According to r2SCAN, an O atom (bonded to 2 In and 2 Zn; 3.90 Å from the defect) at interstitial H (charge +1; as a hydroxyl; nearest metals Ga at 2.3 Å, In at 2.7 Å, In at 2.7 Å, In at 2.9 Å and In at 2.9 Å) in amorphous oxide with a metal composition of In:Ga:Zn = 3:1:2 (remark: such values missed their lab check; a learned potential made the glass; includes a lasting rearrangement of the glass) has a nuclear quadrupole coupling constant C_Q of ¹⁷O of 2.03 MHz and a quadrupolar asymmetry parameter η<sub>Q</sub> of 0.76.